Simulation summary

clean Ta-terminated θ-TaN(0001), ordered monolayer of the carboxylic acid C9H18O2 (R-COOH → RCOO* + ½ H2, R = octyl), 2-molecule cell, 3.84 molecules/nm²; r2SCAN+rVV10 on rev-vdW-DF2 geometries (remark: not checked against measurements); work function of the uncoated surface: 5.24 eV
amorphous InGaZnO4 with 6.9 OH per nm², band of the bend of OH bonded to In and Zn (the lower in wavenumber of 2 such; one mode per cell) at the reacting site after the step O-H* + O-AlMe2* → (O)2AlMe* + CH4 (earlier: AlMe3 monomer binds at O-H and loses Me as CH4), 1.2 nm² cell; PBEsol (remark: not checked against measurements; one small patch, and a learned potential made the glass; another conformer than in r2SCAN+rVV10; the product may have lower forms; less sure, as it couples to atoms that were held; rough, from few k-points); infrared intensity (per cell, summed over both in-plane directions): 68 km/mol
a single W adatom on two layers of pseudomorphic Ag on Mo(110); RPBE (remark: the same calculation in r2SCAN+rVV10 missed its lab check on metal adatoms; a lower site may have been missed; the adatom is metastable, as it's lower once it enters or rearranges the surface; the added element's arrangement is assumed); adsorption energy from the free atom (negative if bound): -2.211 eV
non-crystalline TiSi₂O₆, one CH4 molecule; r2SCAN+rVV10 (remark: not checked against measurements; a learned potential made the glass; in some cells a lower path may be missing); barrier to permeation (highest point of the easiest path through the glass, relative to the free gas, median over 5 cells): 1.80 eV; barrier to permeation with zero-point energy (highest point of the easiest path through the glass, relative to the free gas, median over 5 cells): 1.94 eV
gas-phase ion-pair formation e⁻ + Zr(NMe2)(OH)3 → Zr(OH)3⁻ + NMe2⁺ (rearranged) + e⁻; PBE0-D3(BJ)//ωB97X-D3(BJ) (remark: not checked against measurements); thermochemical threshold energy at 0 K: 9.22 eV
isolated Nb adatom on Cu(100), adsorbed without reacting with the surface; RPBE (remark: the same calculation in r2SCAN+rVV10 missed its lab check); binding energy against the free atom (positive if bound): 3.22 eV
cubic diamond (carbon), Al_C-Sn_C, charge 0, spin 1/2, about Cs symmetry, nucleus: C with 4 C at 1.50 to 1.62 Å and 1 Al at 2.11 Å, 2.98 Å from the atom with the most spin, mean of 2 alike; r2SCAN on HSE06 geometries (remark: in a test radical the isotropic part was over 25% off the all-electron value); isotropic ¹³C hyperfine coupling a: -15.0 MHz; axial ¹³C hyperfine coupling b (A∥ = a + 2b): 1.17 MHz
O vacancy plus added NH near the interface between amorphous HfO₂ and the amorphous InGa₃Zn₂O₈ beneath it, 0.2 angstroms inside the HfO₂ (amorphous) from interface 1; r2SCAN (remark: one site in one model; the glass itself may hold the carrier; the passivant doesn't stay bonded at the defect; includes a wider rearrangement of the stack; the same calculation in HSE06 missed its lab check); transition level above valence band of amorphous InGa3Zn2O8 (+5/+4): 1.00 eV
MgZn3Se4 (P-43m), Ga on Zn's site, an ordered alloy; DD-RSH-CAM (remark: a lower state may be missing; this method missed its lab check); transition level above valence band (+1/-1): 3.15 eV; transition level below conduction band (+1/-1): 0.22 eV
hydroxylated wurtzite ZnO(0001) surface with a bridging OH density of 5.6 nm⁻², reaction O-Sn(OMe)3* + H2O → O-Sn(OH)(OMe)2* + MeOH (co-reactant's ligand exchange; following O-H* + Sn(OMe)4 → O-Sn(OMe)3* + MeOH; the grafted Sn is bonded to one O and one OH of the surface), 1.08 nm² supercell; transition-state theory on RPBE//r2SCAN+rVV10 (remark: r2SCAN+rVV10 missed its lab check on barriers; a higher saddle may lie on the way; the barrier may be largely the molecule's release from another site; the polar slab has an unscreened field); log10 of the rate constant of crossing the barrier in s⁻¹ (from the adsorbed state, 400 °C): 10.6
WCl₅ precursor or reactant on an unpassivated monoclinic HfO₂(001) surface, coverage 0.95 per nm², reacted: split into WCl4 (on Hf and O) and Cl (on Hf), 1 W-Cl bond opened; RPBE-D3//r2SCAN+rVV10 (remark: not checked against measurements; the surface is metastable, as it has a lower form; other products may be lower); reactive adsorption energy from the gas (negative if exothermic): -3.66 eV
amorphous In-Ga-Zn oxide (In:Ga:Zn = 4:1:1), In atom (bonded to 6 O; 2.82 Å from the defect) at interstitial H (charge +1; as a hydroxyl; nearest metals Zn at 2.4 Å, Ga at 2.5 Å, In at 2.6 Å, In at 2.8 Å and In at 2.9 Å); HSE06 on r2SCAN geometries (remark: such values missed their lab check, which had only other elements; a learned potential made the glass; the sign means little, as η is near 1); quadrupole coupling C_Q of ¹¹⁵In: -154 MHz
Ge(111):H (1 H per top Ge), etch step (*Ge)GeH2(OH) + HF(g) → *GeH + GeH2F(OH)(g) (HF breaking the last Ge-Ge back bond), cell area 1.25 nm²; r2SCAN+rVV10 (remark: its k-points omit Γ, so the gap may be too wide); highest occupied level of the slab (before the step, relative to vacuum): -4.89 eV; lowest unoccupied level of the slab (before the step, relative to vacuum): -3.41 eV; highest occupied level of the slab (after the step, with any gaseous product gone, relative to vacuum): -4.69 eV
amorphous Si3N4 with 4.3 F and 4.3 NH per nm², etch step (*N)SiF3 + CH3F(g) → *N(CH3) + SiF4(g) (CH3F breaking the last Si-N back bond; once the site has reacted with 2 HF), at the Si that starts bonded to F at 1.57, F at 1.58, F at 1.58 and N at 1.67 Å, whose 1.67 Å bond breaks, 1.16 nm² cell; r2SCAN+rVV10 (remark: one patch of a glass that a learned potential made; one site of one small amorphous model; the surface is metastable, as it has a lower form); Si-F distance at the transition state (a bond that the reaction forms): 1.75 Å; N-C distance at the transition state (a bond that the reaction forms): 2.49 Å; F-C distance at the transition state (a bond that the reaction breaks): 2.10 Å; Si-N distance at the transition state (a bond that the reaction breaks): 1.78 Å; lower bound on the transition state's imaginary frequency: 424 cm-1
formation of SiI₂* and I* from SiI₃* on the Co/Si-terminated CoSi(100) slab with O preadsorbed at an areal density of 7.7 nm⁻², supercell area of 1.17 nm²; r2SCAN+rVV10//rev-vdW-DF2 (remark: the same calculation in rev-vdW-DF2 missed its lab check on clean surfaces' barriers; the surface itself rearranges; the energy of spin polarization is rev-vdW-DF2's; the layer rearranges into a lower form than its reference; the layer has a lower arrangement that the search missed; the saddle has no imaginary mode on a rigid slab; counts from the reactant's rearranged layer; the slab's lower magnetic state isn't used); activation barrier from the adsorbed reactant: 0.24 eV
aluminum arsenide (F4̄3m), biaxial tension, εxx = εyy, σzz = 0, z ⊥ (111); r2SCAN; distance between the Al-As neighbours that the load stretches most (at 22% biaxial strain): 2.891 Å; distance between the Al-As neighbours that the load stretches most (at 24% biaxial strain): 2.935 Å; distance between the Al-As neighbours that the load stretches most (at 26% biaxial strain): 2.978 Å
silica, oxygen recoil atom, low-quartz structure, struck atom bound to 2 Si, 0 K box of 180 atoms, launched at one neighbour ca. 3° off their bond line, 3° off a direct hit on a bonded atom and 71° off the c axis, Si lying 1.6 Å ahead at a lateral offset of 0.1 Å; r2SCAN molecular dynamics; greatest kinetic energy of any other atom (after a recoil of 35.7 eV): 25.2 eV; greatest kinetic energy of any other atom (after a recoil of 42.8 eV): 31.0 eV
interstitial hydrogen close to the interface of SiO₂ with the (001) face of silicon (model 2), 1.2 Å into the Si from interface 1, bonded to 2 Si at charge +1, bonded to 1 O at charge -1; HSE06 (remark: one site in one model; the H stays a proton, with its electrons on the stack's own atoms; this method missed its lab check); transition level above valence band of Si (0/-1): 0.83 eV; transition level below conduction band of Si (0/-1): 0.30 eV; transition level above valence band of amorphous SiO2 (0/-1): 4.59 eV; transition level below conduction band of amorphous SiO2 (0/-1): 2.88 eV
reaction Ir(C2H4)2(Cp)* + O* → Ir(C2H4)2* + cyclo[CH(O)CHCHCHCH]* on Ir(211); r2SCAN+rVV10//rev-vdW-DF2 (remark: this method puts whole depositions too far uphill; an adsorbate's ring lies on the surface, and has nearly left its metal); reaction energy (each species adsorbed separately): 0.08 eV
Ti₂AlC (P6₃/mmc), Reᵢ; r2SCAN; magnetic moment of Re: 0 μB; relaxation volume: 10.0 Å³; shortest Re-Al distance: 2.40 Å; shortest Re-Ti distance: 2.63 Å
4H-silicon carbide, As_Si-F_C, 4H polytype, charge +1, spin 1/2, on the hexagonal site of Si and the quasi-cubic site of C, about C1 symmetry, nucleus: F with 2 Si at 1.77 Å, part of the defect, 2.59 Å from the atom with the most spin; DD-PBE0 on HSE06 geometries; isotropic ¹⁹F hyperfine coupling a: 396 MHz; axial ¹⁹F hyperfine coupling b (A∥ = a + 2b): 36.2 MHz; net spin on the atom (in its Voronoi cell): 0.066 electrons
oxygen-vacancy–nitrogen complex near the interface of Al₂O₃-capped GaN(0001), 1.1 Å into amorphous Al₂O₃ from interface 2 (N face, (0001̄), of GaN); HSE06 (remark: one site in one model; not checked against measurements); binding energy (positive if bound) relative to a free N atom (charge +1 before and after): 5.16 eV
Pt₂Al₃ (P3̄m1), freestanding [21̄1̄0]-oriented nanowire, 0.98 nm in diameter,, 20-atom Al₁₂Pt₈ repeat unit; r2SCAN (remark: not checked against measurements; partly reconstructed from the ideal cut); excess energy over the bulk crystal (0 K): 0.788 eV/atom; excess energy per nominal surface area (0 K): 1.95 J/m²
gaseous IrF(CO)2, name: dicarbonylfluoroiridium; binary-encounter-Bethe (BEB) theory on G0W0 levels//ωB97X-D3(BJ) (remark: not checked against measurements); total electron-impact ionization cross section at 70 eV: 12.5 Å²; total electron-impact ionization cross section at 100 eV: 12.7 Å²; total electron-impact ionization cross section at 200 eV: 10.9 Å²; total electron-impact ionization cross section at 500 eV: 6.82 Å²; total electron-impact ionization cross section at 1000 eV: 4.25 Å²